Formula & Symmetry & System & Method & Remark & WF [eV] \\
\hline
Sn2Ta (0001) surface & #180 & 9.8 Å thick & optPBE-vdW & - & 4.41 \\
BaCuSr2 & - & (11-20) film, ~9 Å thick, indexed on the ordered crystal's axes, outermost Ba replaced by K & DFT (r2SCAN) & - & 2.41 \\
AuIn4Rh & - & (101) film, ≈7-Å-thick layer, film plane {111} in the underlying cubic frame, outermost In exchanged for Ga & DFT-PBEsol & - & 4.24 \\
AlCaPt (100) surface & #62 & 3.5 Å thick & DFT (r2SCAN) & - & 3.57 \\
LaCuIn2 & - & (001) film, about 11 Å thick (on the ordered crystal's own axes), with Ga for the outermost In & DFT-PBEsol & - & 3.91 \\
AgHfNb & - & (100) film, approximately 8 Å thick & DFT-PBEsol & - & 3.76 \\
CSe2TaV & - & sheet & GAM & doubtful & 4.57 \\
Co5FeZn2 (100) surface & #139 & 9.8 Å thick & MS1 & - & 4.83 \\
Zr2TiN & P63/mmc & (11-20) surface, 7.9 Å film & DFT (LDA) & - & 3.33 \\
N4V3W3 (110) surface & #99 & 6.1 Å thick & DFT-PBEsol & - & 3.97 \\
SrIr4In6 & I-42m & (001) surface, 5.0 Å film & optB88-vdW & - & 4.28 \\
CaCo2PSi (100) surface & #107 & 5.7 Å thick & DFT (r2SCAN) & - & 3.93 \\
GeNi3 (100) surface & #139 & 7.2 Å thick & DFT-PBEsol & - & 4.90 \\
Ca2FeReO6 & P21/c & (010) surface, 8.3 Å film & DFT (LDA) & doubtful & 4.26 \\
Y2NiZn & P4/mmm & (110) surface, 12.1 Å film & mBEEF & - & 3.39 \\
In3ScTi3 (0001) surface & #176 & 7.0 Å thick & hybrid DFT (HSE06) & - & 4.28 \\
La3N6Ta2 (101) surface & #139 & 11.9 Å thick & BEEF-vdW & - & 2.84 \\
VIr3 & P63/mmc & (0001) surface, 8.6 Å film & hybrid DFT (HSE06) & - & 5.58 \\
HfP6Y5 (010) surface & #12 & 17.6 Å thick & r2SCAN+SOC & - & 3.16 \\
Fe6Ge2P (10-10) surface & #189 & 5.5 Å thick & hybrid DFT (HSE06) & - & 4.54 \\
La2O2Sn3Y4 (101) surface & #139 & 13.7 Å thick & MS1 & - & 2.59 \\
AlGa2Zr6 (10-10) surface & #189 & 19.5 Å thick & r2SCAN+SOC & - & 3.65 \\
Mg3Pd2PtY3 (10-10) surface & #189 & 19.0 Å thick & DFT (LDA) & - & 3.35 \\
Sc2AsSb & R-3m & (11-20) surface, 5.9 Å film & DFT-PBEsol & - & 4.24 \\